Computed values

HSE06 run on intermetallic Co3Ga, (100) surface slab, thickness of about 7 Å, with substitution of the outermost Ga by In (remark: doubtful: the cells may be in different spin or electronic states, so their differences needn't come from the stated change) finished: magnetization M = 1.2 Bohr magnetons per atom
HISS run on V2CdCl6 (vanadium cadmium chloride) (space group C2/m), nanosheet, 1L (remark: not the ground state) finished: magnetization M = 0.7 Bohr magnetons per atom